First-principles data

PBE+D3(BJ) predicts that SnPbGe₂ [P4̄m2] (+1.5% uniaxial strain along [100]) has a density of states within about 0.2 eV of the Fermi level of 0.135 states/eV per atom.

r2SCAN+rVV10 predicts that Ag₅NiSn₂ [Pmm2] has a density of states within about 0.2 eV of the Fermi level of 0.325 states/eV per atom.

optB88-vdW gives MoP [P6̄m2] a density of states within about 0.2 eV of the Fermi level of 0.413 states/eV per atom and a mean Fermi velocity of 5.897 10⁵ m/s.

DFT-PBEsol predicts that FePt₂Ni [P4/mmm] (remark: doubtful) has a density of states within about 0.2 eV of the Fermi level of 0.869 states/eV per atom.